Calculated properties

amorphous SiO2 with 4.1 OH per nm², band of the Si-O stretch of OH bonded to Si (mixed with the bend of OH bonded to Si; motion of the slab's own bonds; the higher in wavenumber of 2 such; one mode per cell) at the reacting site after the step O-H* + SiCl4 → O-SiCl3* + HCl, 1.5 nm² cell; r2SCAN+rVV10 (remark: such values missed their lab check in r2SCAN+rVV10; one small patch, and a learned potential made the glass; the product may have lower forms; less sure, as it couples to atoms that were held); harmonic vibrational wavenumber ν̃ 950 cm^-1